Computed values

When a neutral nickel vacancy (VNi) (10-fold site) in Ni3Si4 (nickel silicide) (#2) (Ni-rich case, periodic cell with 35 atoms) is calculated with mBEEF (remark: doubtful: it includes the strain energy of another functional's geometry), the energy of formation is 1.9 eV. When a neutral oxygen vacancy (VO) (site 1 of 2) in Ba2MnReO6 (barium manganese rhenium oxide) (#139) (30 atoms per supercell, pure elements as reference) is calculated with PBEsol (remark: doubtful), the energy of formation is 4.5 eV. When a neutral tellurium vacancy (VTe) (site 1 of 2) in ScSb3Se4Te2 (#1) (30 atoms per supercell, pure elements as reference) is calculated with LDA (remark: doubtful: it includes the strain energy of another functional's geometry), the energy of formation is 1.5 eV. When a neutral platinum-on-arsenic antisite (PtAs) (site 3 of 3) in La2MnPt3As4 (lanthanum manganese platinum arsenide) (#115) (30 atoms per supercell, pure elements as reference) is calculated with SevenNet-0 (machine-learned potential) (remark: not the ground state), the energy of formation is 0.5 eV.